The (02-3) surface of Y8MnSc7O24 [P-1] was studied in r2SCAN, where its surface energy γ equals 1.33 J m-2. Gallium incorporated on the tellurium sublattice (Ga$_{\mathrm{Te}}$) in Te$_2$SeO$_7$ [Pmn2$_1$] was studied in r²SCAN+rVV10, against HSE06's band edges, where its energy separation between the deepest defect level and the nearest band edge equals 2.26 eV.